Within r²SCAN, TiMnPt2 in No. 123 is found to have a largest site-resolved magnetic moment of 4.09 μB, a net magnetization of 0.12 T, an absolute DOS spin polarization at EF of 19 % and a min(E_non-FM) − EFM of -137 meV per magnetic atom.
Within r²SCAN+rVV10, NaSiP in P63mc is found to have a formation energy from the elements of -0.34 eV atom⁻¹.
SrFeTeO6 in No. 5 was studied in r²SCAN, where its compression modulus equals 101 GPa.
the (112) MoB-type tungsten monoboride surface was studied in RPBE, where its energy of hydrogen adsorption with the revised Perdew–Burke–Ernzerhof (RPBE) functional equals -0.08 eV, its ΔE_OH* (RPBE) equals -0.289 eV and its energy of adsorption of H minus that of OH using the Hammer–Hansen–Nørskov revised PBE (RPBE) functional equals 0.20 eV.
the (10-14) Fe2Co3Ge surface in No. 164 was studied in RPBE, where its energy of oxygen adsorption with the revised Perdew–Burke–Ernzerhof (RPBE) functional equals -0.40 eV, its energy of carbon adsorption with the revised Perdew–Burke–Ernzerhof (RPBE) functional equals 1.45 eV and its carbon adsorption energy minus oxygen adsorption energy calculated with the RPBE functional equals 1.85 eV.
Within r²SCAN, ordered inverse spinel magnesium gallium oxide in No. 91 is found to have a theoretical density of 5.35 g/cm³, an energy above the lowest-energy combination of other phases of -53 meV atom⁻¹ and a cohesive energy Ec of 5.07 eV atom⁻¹. In experiments on MgGa2O4 (spinel, Fd-3m), the density is 5.298 g/cm³ (X-ray density).
BaGdCl5 in No. 15 was studied in HSE, where its computed energy band gap equals 5.23 eV.
Within r²SCAN, the (100) MgBeSi2As4 surface in No. 82 (remark: on (100), next to Mg) is found to have a DFT-r2SCAN reaction barrier for H2 dissociation from the adsorbed molecular precursor of 0.66 eV, a r²SCAN barrier height Eb for dissociative chemisorption of gaseous H2 of 0.54 eV and a transition-state (TS) energy for H2 splitting at the r2SCAN level of 0.54 eV.
Within r²SCAN, FeNi8 in No. 12 (elements: metals) is found to have a minimum anti-site pair energy of 0.08 eV.
Within r²SCAN+rVV10, BiSbTe2 in No. 156 is found to have a theoretical density of 7.08 g/cm³, an energy above the lowest-energy combination of other phases of 51 meV atom⁻¹, a cohesive energy Ec of 2.73 eV atom⁻¹ and a DOS(EF) of 0.01 per eV per atom.
Fe5Ga2Si in P4/mmm was studied in r²SCAN, where its area-weighted mean surface energy from the Wulff construction equals 1.53 J m⁻², its dominant facet family's share of the equilibrium crystal shape (ECS) area equals 35 %, its particle flatness (Wulff model) equals 1, its Wulff shape elongation equals 1.082, its sphericity Ψ of the equilibrium particle shape equals 0.94 and its formation energy ΔEf for a 5 nm crystallite equals 0.117 eV atom⁻¹.
Within HSE06, as a correction to r²SCAN+rVV10, the (110) TlAlTe2 surface in No. 140 (remark: about 1.1 eV more on a face of like energy) is found to have a HSE06 ionisation potential (IP) of 4.62 eV and a depth of the HSE06 conduction band minimum below the vacuum level of 3.61 eV.